Computed values

Ga at the Si position in tetragonal La$_3$Pd$_2$Si$_2$N$_3$ (I4/mmm) (1 in 10) was studied in N12 (remark: doubtful: it includes the strain energy of another functional's geometry), where its substitution energy equals 1.03 eV.
Within HSE06, monoclinic Zr$_3$C$_2$O(010) (C2/m) (4.9 Å film) is found to have a work function of 2.77 eV.
Within HSE06, orthorhombic Na$_4$LiI$_5$(100) (Immm) (6.7 Å film) is found to have an electron affinity of 2.17 eV.
Within HISS, tetragonal calcium wolframate(100) (I4$_1$/amd) (7.4 Å film) (remark: doubtful: it includes the strain energy of another functional's geometry) is found to have a surface energy of 0.38 J/m².